{"compound": "anatase IrO2", "method": "GGA-PBE", "mean density of states in a window of roughly ±0.2 eV centred on EF [states/eV per atom]": 0.592}
{"compound": "zinc-blende TaN", "space_group": "F-43m", "method": "r²SCAN+rVV10", "mean density of states in a window of roughly ±0.2 eV centred on EF [states/eV per atom]": 0.582, "average vF [10⁵ m/s]": 4.187}
{"compound": "Sr2RuO2S2", "space_group": "I4/mmm, No. 139", "system": "-1.5% equibiaxial strain in (110)", "method": "WC", "mean density of states in a window of roughly ±0.2 eV centred on EF [states/eV per atom]": 0.516, "spin polarization near EF [%]": -28.91, "largest atomic spin magnetic moment [Bohr magnetons]": 1.144}
{"compound": "ZrTaTi2Si4", "space_group": "Pmmm, No. 47", "method": "GGA-PBEsol", "mean density of states in a window of roughly ±0.2 eV centred on EF [states/eV per atom]": 0.541}